monoclinic HfO2, beryllium incorporated on the hafnium sublattice (Be_Hf), charge -1, spin 1/2, about C1 symmetry, nucleus: Hf with 7 O at 2.03 to 2.20 Å, 2.19 Å from the atom with the most spin
functional: PBEsol on HSE06 geometries
remark: this charge is never the stable one; the isotropic part lacks core polarization
isotropic component of the ¹⁷⁷Hf hyperfine tensor: -17.5 MHz
axial part (A∥ − A_iso)/2 of the ¹⁷⁷Hf hyperfine tensor: -0.63 MHz